Computed values

* amorphous InGaZnO4 cooled from the melt at 3 K/ps, O atom (bonded to 1 In, 1 Ga and 2 Zn; 3.14 Å from the defect) at an O vacancy holding two H (charge +2; as one H on metal and a hydroxyl; the missing O was bonded to 2 In, 1 Ga and 1 Zn; nearest metals Ga at 1.9 Å, Zn at 2.1 Å, In at 2.3 Å, In at 2.5 Å and Zn at 3.3 Å): LAK on r²SCAN geometries (remark: such values missed their lab check; a learned potential made the glass) ¹⁷O QCC (C_Q) -3.30 MHz